Formula; Symmetry; Theory; Heat of formation [eV/atom]
Ba2AuO4; I4/mmm; HSE06; -1.56
Sc3CuZn3Si2; P-62m; r2SCAN+SOC; -0.64